First-principles data

* HfCp(NMe2)3 adsorbed on amorphous SiO2 with 4.1 OH per nm², coverage 0.69 per nm², reacted: HfC11H24N3 (with H from the surface, on O): rev-vdW-DF2//r²SCAN+rVV10 (remark: the same calculation in r2SCAN+rVV10 missed its lab check; one small patch, and a learned potential made the glass; the surface is metastable, as it has a lower form; other products may be lower) E_ads for reactive adsorption from the gas phase (negative if exothermic) -2.38 eV
* trisilylamine adsorbed on bare Si(100), with buckled dimers (p(2×2)), coverage 0.85 per nm², reacted: split into Si3NH8 (on Si) and H (on Si), 1 Si-H bond opened: r²SCAN+rVV10 (remark: this method missed its lab check; other products may be lower) E_ads for reactive adsorption from the gas phase (negative if exothermic) -2.77 eV